Computed values

Within PBEsol, Hf2Pt2GeSn in #160 is found to have a bulk modulus B of 158 GPa.

Within vdW-DF-cx, Si2Se3 in #166 (on the lattice of Ge2Se3) is found to have an electronic DOS in a window of about ±0.2 eV centered on the Fermi energy of 0.291 states/eV per atom.

CdCaAsH in #186 was studied in B1WC, where its calculated direct gap E_g,dir equals 2.068 eV.

Within SevenNet-l3i5 (machine-learned potential), V4CN in #164 (remark: without LO-TO splitting) is found to have an ω_max(Γ) of 599 cm^-1.

PdCuHf2 in #225 was studied in PBEsol, where its electronic DOS in a window of about ±0.2 eV centered on the Fermi energy equals 0.995 states/eV per atom and its average v_F equals 3.831 10⁵ m/s.

ScSb2S4Br in #12 was studied in r2SCAN+D3(BJ)-ATM (remark: doubtful: it includes the strain energy of another functional's geometry), where its E_f equals -1.06 eV/atom.

CoIr5 in P4/mmm was studied in r2SCAN+rVV10, where its average volume per atom equals 13.6 Å3/atom.

HfZrS3Te in #156 was studied in r2SCAN+rVV10, where its min. optical phonon freq. at Γ (imag. as negative) equals 18.27 cm^-1.

Within SG4, Au2HgGeTeSSe2 in P1 is found to have an E_f of -0.06 eV/atom.

SnCdPb3S5 in #160 was studied in PET-OMat-S (machine-learned potential), where its second-order elastic constant C44 equals 27.84 GPa, its Poisson's ratio (Hill) equals 0.337, its isotropic aggregate V_P equals 3.528 km/s, its S-wave velocity of the polycrystalline material equals 1.749 km/s and its θ_D^el equals 199.1 K.

Within HSE06, GaAl2BP4 in P3m1 (+1.5% biaxial strain in the (0001) plane, other dimensions held) is found to have a calculated direct gap E_g,dir of 1.448 eV.

Within PBEsol, TaCa2RbO5 in #71 (remark: without LO-TO splitting) is found to have an ω_max(Γ) of 725 cm^-1.

Within optB88-vdW, NiIrMnV in #47 (+2% uniaxial strain along [100], other dimensions held) (remark: doubtful) is found to have an electronic DOS in a window of about ±0.2 eV centered on the Fermi energy of 0.998 states/eV per atom, an average v_F of 2.850 10⁵ m/s, a spin polarization P close to the Fermi level of -4.44 % and a max. atomic spin moment m_s of 2.553 μB.

TaNaOCl4 in #5 (-0.8% biaxial strain in the (100) plane) was studied in HSE06+D3(BJ), where its average volume per atom equals 21.7 Å3/atom.

Within MACE-MPA-0 (machine-learned potential), Cu2CrO2 in P-3m1 (remark: not the ground state) is found to have a min. optical phonon freq. at Γ (imag. as negative) of 49.33 cm^-1.

HfBa4Ge3O12 in #123 was studied in r2SCAN, where its bulk modulus B equals 170 GPa.

LuTaSe4 in P2/c (-1% uniaxial strain along [010]) was studied in r2SCAN (remark: without LO-TO splitting), where its ω_max(Γ) equals 268 cm^-1.

Within PBEsol+D3(BJ), LuCaNaH6 in #174 (at 10 GPa) is found to have a calculated direct gap E_g,dir of 3.472 eV.

TaMnRu2 in P4/mmm was studied in r2SCAN, where its average volume per atom equals 14.7 Å3/atom.

Within MS0, Al4Ti2Hf in #139 is found to have an electronic DOS in a window of about ±0.2 eV centered on the Fermi energy of 0.664 states/eV per atom.

MgCu2GeO4 in I-4 was studied in r2SCAN, where its crystal density equals 5.064 g/cc, its avg. NN distance r_NN equals 1.874 angstrom, its lattice parameter a equals 4.597 angstrom, its unit-cell edge length c equals 8.937 angstrom and its Cu-site bond length averaged over the 4 nearest neighbours equals 2.099 angstrom.

SnCdBr4 in #12 was studied in LC-ωPBE (remark: doubtful: the step to a band edge, which was taken from another method's bands, may not hold here), where its calculated E_g equals 7.51 eV.

Within optB88-vdW, CdHg5Te6 in P3m1 (+1.6% uniaxial strain along [0001]) is found to have a calculated E_g of 0.00 eV.

Within LDA, VMoSi3Ge in Cm (+4.5% biaxial strain in the (100) plane, other dimensions held) is found to have an electronic DOS in a window of about ±0.2 eV centered on the Fermi energy of 0.379 states/eV per atom, an E_strain of 69.15 meV per atom and an average in-plane stress (tensile positive) of 16.89 GPa.

CaZn2 in Imma was studied in PBEsol, where its electron-phonon resistivity at 300 K equals 20.4 μΩ cm.

Within HSE06, Ca2SiGeO6 in #225 (on the lattice of Sr2SiGeO6) is found to have a calculated E_g of 3.11 eV.

Cr2Pd in P4/nmm (at 2 GPa) was studied in HSE12s, where its calculated E_g equals 0.00 eV.

Within PBEsol, dilithium peroxide in #136 (-3% biaxial strain in the (001) plane) is found to have an E_strain of 3.852 meV per atom and an average in-plane stress (tensile positive) of -1.679 GPa.

Within LDA, AgCuBa2C in #123 is found to have a calculated E_g of 0.00 eV.

Within r2SCAN, ScYCSe in #186 is found to have an E_f of -1.41 eV/atom.

RhLiAg2H6 in #225 was studied in r2SCAN+D3(BJ)-ATM, where its ε(0) equals 22.0.

Within HLE17, AuBGeO4 in I-4 (on the lattice of AgBGeO4) is found to have a calculated E_g of 1.75 eV.